Calculated properties

According to r2SCAN ΔSCF on r2SCAN+rVV10 geometries, a surface O atom (bonded to Mo of the adsorbate; accepting an H bond from O; 2.0 Å above the adsorbate-free surface's top heavy atom) beside reacted MoF6 (turned into F6MoO (with O from the slab, on Zn)) on hydroxylated ZnO(10-10) surface of wurtzite with 3.0 terminal OH, 3.0 bridging OH and 3.0 H2O molecules per nm² (adsorbate coverage of 0.75 per nm²) (remark: its lab check passed, but had no case like this; other products may be lower; less sure, as electrons probably drifted into a level that the hole pulls down) has a binding energy Eb of the oxygen 1s level with respect to the vacuum level of the surface without adsorbates (calibrated to one measured line) of 536.20 eV, a binding energy offset of the oxygen 1s photoemission peak from the substrate's own peak of 1.25 eV and a screening component of the substrate-referenced oxygen 1s binding-energy shift of 0.34 eV.
At the HSE06 ΔSCF on r2SCAN+rVV10 geometries level, a surface O atom (bonded to W of the adsorbate; accepting an H bond from O; 0.7 Å above the adsorbate-free surface's top heavy atom) beside the adsorbed product of the step O-H* + WCl5 → O-WCl4* + HCl on hydroxylated m-HfO2(-111) slab with 2.3 singly coordinated and 2.3 bridge-bonded OH groups per nm² of surface (adsorbate coverage of 0.76 per nm²) (remark: its lab check passed, but had no case like this; the product may have lower forms) shows a binding energy Eb of the oxygen 1s level with respect to the vacuum level of the surface without adsorbates (calibrated to one measured line) of 536.26 eV and a binding energy offset of the oxygen 1s photoemission peak from the substrate's own peak of 1.07 eV.